Simulation summary

Crystal & Space group & Case & Theory & Remark & Result \\
\hline
Sr2ZnGa2 & C2/m & neutral Ga vacancy (9-fold site), 30-atom cell & DFT-HSE06 & - & average DOS within approximately ±0.4 eV of the Fermi level 0.497 states/eV per atom \\
vanadium tin sulfide V$_2$Sn$_3$S$_{10}$ & #12 & - & DFT-r2SCAN & - & average DOS within approximately ±0.4 eV of the Fermi level 0.271 states/eV per atom; spin polarization P close to the Fermi level 68.23 %; largest atomic spin magnetic moment 1.088 μB \\
FeZn$_3$ intermetallic & #139 & - & DFT-PBEsol & - & average DOS within approximately ±0.4 eV of the Fermi level 0.556 states/eV per atom; spin polarization P close to the Fermi level -37.06 %; largest atomic spin magnetic moment 1.496 μB \\
zirconium tantalum carbide Zr$_4$Ta$_2$C$_5$ & #12 & - & MS0 & - & average DOS within approximately ±0.4 eV of the Fermi level 0.272 states/eV per atom \\
Ru5Pt7 & Cm & - & DFT-PBEsol & - & average DOS within approximately ±0.4 eV of the Fermi level 1.034 states/eV per atom \\
YScNb3C4 & Cm & - & r²SCAN+SOC & - & average DOS within approximately ±0.4 eV of the Fermi level 0.322 states/eV per atom \\
S1 Se1 Sn2 Te2 & #6 & - & DFT-r2SCAN & - & average DOS within approximately ±0.4 eV of the Fermi level 0.239 states/eV per atom \\
TaW3N4 & Pmm2 & - & DFT-r2SCAN & - & average DOS within approximately ±0.4 eV of the Fermi level 0.433 states/eV per atom \\
calcium magnesium platinum germanide Ca$_2$MgPt$_4$Ge$_3$ & #21 & substitutional Ni on the Pt site (Ni$_{\mathrm{Pt}}$) (site 2 of 3), on 1 of 12 sublattice sites & DFT-PBEsol & doubtful: the cells may differ in a second way, such as a distortion that only some of them made, so their differences needn't come from the stated change & average DOS within approximately ±0.4 eV of the Fermi level 0.517 states/eV per atom \\
Hf5ZrN5 & C2/m & neutral Hf vacancy (site 3 of 3), 33-atom cell & DFT-PBEsol & - & average DOS within approximately ±0.4 eV of the Fermi level 0.343 states/eV per atom \\
Sc$_3$HfPd$_4$ intermetallic & #166 & substitutional W on the Hf site (W$_{\mathrm{Hf}}$), on 1 of 4 sublattice sites & rev-vdW-DF2 & - & average DOS within approximately ±0.4 eV of the Fermi level 0.796 states/eV per atom \\
tantalum tungsten molybdenum selenide TaW$_2$MoSe$_8$ & #8 & - & optB88-vdW & - & average DOS within approximately ±0.4 eV of the Fermi level 0.280 states/eV per atom \\
BaZn$_2$Al$_5$ intermetallic & #71 & - & DFT-r2SCAN & - & average DOS within approximately ±0.4 eV of the Fermi level 0.274 states/eV per atom \\
As2 Ge1 Sc4 Se1 & #10 & substitutional Ti on the Sc site (Ti$_{\mathrm{Sc}}$) (next to 3 As, 1 Ge and 2 Se), Ti doping level: 12.5% & r²SCAN+SOC & - & average DOS within approximately ±0.4 eV of the Fermi level 0.289 states/eV per atom \\
NbCoP & Pnma & - & r²SCAN+rVV10 & - & average DOS within approximately ±0.4 eV of the Fermi level 0.682 states/eV per atom \\
Nb3MoN4 & Amm2 & - & SOGGA & - & average DOS within approximately ±0.4 eV of the Fermi level 0.300 states/eV per atom \\
Ge3 Sc2 Te6 & #8 & substitutional As on the Te site (As$_{\mathrm{Te}}$) (site 3 of 6), on 1 of 18 sublattice sites & DFT-HSE06 & - & average DOS within approximately ±0.4 eV of the Fermi level 0.121 states/eV per atom \\
Y$_8$Ni intermetallic & #189 & neutral Y monovacancy (V$_{\mathrm{Y}}$) (13-fold site), cell size N$_{atoms}$ = 27 & DFT-PBEsol & - & average DOS within approximately ±0.4 eV of the Fermi level 1.297 states/eV per atom \\
Ca5 Ge3 H1 & #140 & neutral H self-interstitial (H$_{\mathrm{i}}$), cell size N$_{atoms}$ = 36 & DFT-PBEsol & doubtful: it relaxed to a cell whose proportions differ from the given one's by over 8% & average DOS within approximately ±0.4 eV of the Fermi level 0.445 states/eV per atom \\
Ti$_2$W$_5$ intermetallic & #166 & substitutional Ta on the W site (Ta$_{\mathrm{W}}$) (next to 6 Ti and 8 W), Ta doping level: 5% & DFT-HSE06 & - & average DOS within approximately ±0.4 eV of the Fermi level 0.698 states/eV per atom \\
Ba$_2$RhNi intermetallic & #160 & neutral Ni monovacancy (V$_{\mathrm{Ni}}$), cell size N$_{atoms}$ = 28 & r²SCAN+rVV10 & - & average DOS within approximately ±0.4 eV of the Fermi level 0.847 states/eV per atom; spin polarization P close to the Fermi level -6.53 %; total spin moment per cell 4.978 μB; largest atomic spin magnetic moment 0.157 μB \\
NbTa$_7$Mo intermetallic & #44 & - & r²SCAN+D3(BJ) & - & average DOS within approximately ±0.4 eV of the Fermi level 1.142 states/eV per atom; formation energy referenced to the I4/mmm phases of NbMo$_8$ and NbTa$_8$ -41.38 meV/atom \\
La7Pt2Te2 & Imm2 & K substituting for La (3-fold site), 1 in 21 & vdW-DF & - & average DOS within approximately ±0.4 eV of the Fermi level 1.092 states/eV per atom \\
Pd7Au & Fm-3m & Co substituting for Pd (next to 2 Au and 10 Pd), 14.3% Co & DFT-PBEsol & - & average DOS within approximately ±0.4 eV of the Fermi level 1.384 states/eV per atom; largest atomic spin magnetic moment 2.172 μB \\
Ag1 Br3 Cl1 Rb2 & #38 & substitutional Se on the Cl site (Se$_{\mathrm{Cl}}$), Se doping level: 25% & DFT-HSE06 & - & average DOS within approximately ±0.4 eV of the Fermi level 0.336 states/eV per atom \\
Ba2Nb5O9 & P4/mmm & Na substituting for Ba, 1 in 4 & DFT-PBEsol & - & average DOS within approximately ±0.4 eV of the Fermi level 0.219 states/eV per atom \\
PdAg2 & Pnma & - & r²SCAN+SOC & - & average DOS within approximately ±0.4 eV of the Fermi level 0.319 states/eV per atom \\
cubic Zr$_2$C & - & - & DFT-r2SCAN & - & average DOS within approximately ±0.4 eV of the Fermi level 0.390 states/eV per atom \\
silver copper gallium telluride AgCu$_2$GaTe$_4$ & #38 & - & DFT-PBEsol & - & average DOS within approximately ±0.4 eV of the Fermi level 0.470 states/eV per atom \\
Bi1 Ge1 Te3 & #2 & - & SOGGA & - & average DOS within approximately ±0.4 eV of the Fermi level 0.564 states/eV per atom \\
half-Heusler ErAuSn & - & - & SOGGA & - & average DOS within approximately ±0.4 eV of the Fermi level 1.885 states/eV per atom; spin polarization P close to the Fermi level -82.45 %; largest atomic spin magnetic moment 2.585 μB \\
RhCo$_2$Ni$_3$Al$_6$ intermetallic & #38 & neutral Co-on-Al antisite defect (Co$_{\mathrm{Al}}$) (next to 6 Al, 4 Co, 2 Ni and 2 Rh), cell size N$_{atoms}$ = 24 & DFT-PBEsol & - & average DOS within approximately ±0.4 eV of the Fermi level 0.621 states/eV per atom; spin polarization P close to the Fermi level -19.07 %; total spin moment per cell 3.796 μB; largest atomic spin magnetic moment 1.619 μB \\